According to PET-MAD-S 1.6 (machine-learned potential), InW3 [Fm-3m] (remark: doubtful: the cell and its end members may not have kept one structure) has an energy of mixing from W and In in the Im-3m structure of 588.8 meV/atom.
According to DFT (LDA), InW [Pm-3m] (remark: doubtful: it includes the strain energy of another functional's geometry) has an energy of mixing from W and In in the Im-3m structure of 859.4 meV/atom.